Within DFT-LDA, a neutral Al-site vacancy (site 1 of 3) in Al5AgTi4 (P4/mmm) (40-atom supercell) is found to have a density of states within about 0.4 eV of the Fermi energy of 0.749 states/eV per atom. Within HSE06 hybrid DFT, Be2LiNaSb2 (P4mm) is found to have a volumetric mass density of 3.922 g/cm^3, a mean nearest-neighbour distance of 2.674 angstrom, an average nearest-neighbor distance around Na (CN = 9) of 3.257 angstrom and an average nearest-neighbor distance around Li (CN = 9) of 2.923 angstrom. A two-dimensional crystal of SnPS3 was studied in WC, where its computed largest gap near EF equals 1.574 eV and its computed E_LUMO − E_HOMO equals 1.574 eV. Within DFT (PBEsol), CuFeZr3 (C2/m) (remark: without LO-TO splitting) is found to have a maximum zone-center phonon frequency (no LO-TO splitting) of 266 cm-1. As at the Ge position in La4GeTe3 (Cmmm) (sublattice concentration 1/4) was studied in HSE06 hybrid DFT (remark: doubtful: it includes the strain energy of another functional's geometry), where its substitutional energy equals -1.32 eV. Ga2Pt2SrBa(11-20) (P-3m1) (d_slab = 4.4 Å) was studied in r2SCAN meta-GGA, where its surface energy γ equals 0.72 J/m^2. A neutral native Zn interstitial in ZnCa3 (Cmcm) (in the calcium-rich limit, using a cell of 24 atoms) was studied in r2SCAN+D3(BJ) (remark: doubtful), where its E_f equals 0.55 eV. MgSrP2O7 (C2) was studied in HSE06+BSE, where its ground-state direct-exciton binding energy equals 0.924 eV, its lowest bright exciton energy equals 6.186 eV and its BSE refractive index at 589 nm equals 1.739. Cl at the Se position in Cu3MoSe4 (P-43m) (sublattice concentration 1/16) was studied in DFT-LDA, where its density of states within about 0.4 eV of the Fermi energy equals 0.733 states/eV per atom. Neutral antisite W on the Ga sublattice in Ga4W (Im-3m) (25-atom supercell) was studied in DFT (PBEsol) (remark: doubtful: the moment doesn't fit the electron count, so bands are partly filled on this k-mesh), where its computed E_LUMO − E_HOMO equals 0.000 eV. Within r2SCAN meta-GGA, Ga2V6CN (C2/m) is found to have a density of states within about 0.4 eV of the Fermi energy of 0.682 states/eV per atom and an alloy formation enthalpy from the Cmcm parent compounds V3GaC and V3GaN of -2.133 meV atom⁻¹. Pd3Ta(100) (Pmmn) (d_slab = 4.5 Å) was studied in r2SCAN+SOC, where its density of states within about 0.2 eV of the Fermi energy equals 0.699 states/eV per atom.